When BeZnSe₂ (space group No. 156) is calculated with r2SCAN meta-GGA, the density is 4.83 g/cm^3, the E_compound − E_competing phases is 48 meV/atom and the cohesive energy (E_coh) is 3.43 eV per atom.